DFT results

compound	space group	system	theory	result
BC2P	I-42d	(100) surface	DFT (r2SCAN)	surface energy 2.99 J/m²
Ba8Bi3C6H6Te3I4F15	P3	-	rev-vdW-DF2	net moment 0.00 μB per atom
ZnGa3Al4	P4/mmm	-	G0W0 from r2SCAN	lifetime of electrons at 2 eV by G0W0 13.7 fs; inelastic mean free path of electrons at 2 eV by G0W0 22.5 nm; inelastic mean free path of electrons at 5 eV by G0W0 4.5 nm; lifetime of holes at 2 eV by G0W0 12.2 fs; inelastic mean free path of holes at 2 eV by G0W0 17.9 nm
Zn2Ga9AlSiAs2Te11Se2	P1	-	r2SCAN+rVV10	bulk modulus 32 GPa